First-principles data

Task: estimate the LAK on r²SCAN geometries result for an O atom (bonded to 3 In and 1 Zn; 3.63 Å from the defect) at interstitial H (charge +1; as a hydroxyl; nearest metals Zn at 2.6 Å, Zn at 2.6 Å, In at 2.8 Å, In at 2.9 Å and Ga at 3.2 Å) in underdense amorphous InGaZnO4 of density 5.24 g/cm³ (remark: such values missed their lab check; a learned potential made the glass).
Answer: ¹⁷O quadrupolar coupling constant C_Q 2.15 MHz

Q: What does r²SCAN+rVV10 give for octafluorocyclobutane adsorbed on Ru(0001), with a quarter layer of O in hcp hollows (2×2) (molecular adsorption, coverage 0.99 nm⁻²)?
A: The sum of the net atomic Bader charges over the adsorbate is -0.05 e and the Φ(with adsorbate) − Φ(without adsorbate) is -0.31 eV.